[SCAN] B19 WIr: calculated band gap = 0.00 eV
[PET-MAD-S 1.6+D3(BJ) (machine-learned potential)] tetragonal Cs2Na2Mg4As3P (I4mm), external pressure of 8 GPa: atomic volume = 22.5 Å^3/atom
[r²SCAN] tetragonal MgLaGa2 (P4/mmm): average DOS within approximately ±0.2 eV of the Fermi level = 0.388 states/eV per atom
[GGA-PBEsol] hexagonal PdAgC2 (P63/mmc), at the lattice parameters of PdAgO2: average DOS within approximately ±0.2 eV of the Fermi level = 0.864 states/eV per atom
[GGA-PBEsol] rhombohedral BeZn4S4Se (R3m): average electron effective mass = 0.18 m0
[r²SCAN] rhombohedral Rb4SSe (R-3m): atomic volume = 41.3 Å^3/atom
[r²SCAN] marcasite FeTe2 (Pnnm), at 1.5 GPa: lattice parameter along the a axis = 5.216 angstrom, cell parameter along the b axis = 6.212 angstrom, unit cell dimension c = 3.857 angstrom, mass density = 8.264 g/cm^3, average nearest-neighbor distance ⟨dNN⟩ = 2.538 angstrom, d_min(Te–first shell) = 2.538 angstrom [experimental value: FeTe2 (Pnnm) at ambient pressure: density 8.094 g/cm³ (300 K); FeTe2 (ε, oP6, Pnnm): a = 5.26 Å (on the paper's own axes)]
[r²SCAN] rhombohedral ThOsH6 (R-3m), external pressure of 6 GPa (remark: without LO-TO splitting): highest phonon wavenumber at q = 0 (without LO–TO splitting) = 2152 cm⁻¹
[PET-OMAD-S (machine-learned potential)] In3Al2AsSb4 (R3m): atomic volume = 31.0 Å^3/atom
[HSE] tetragonal Hf4PtCu (P4/mmm): lowest zone-centre optic mode frequency (negative when imaginary) = 56.67 cm⁻¹
[r²SCAN] orthorhombic Ti3Zn2Cd (Cmmm): heat of formation = -0.17 eV atom⁻¹
[DFT-LDA] tetragonal V3Zn (P4/mmm): θD from the mean sound velocity = 394.8 K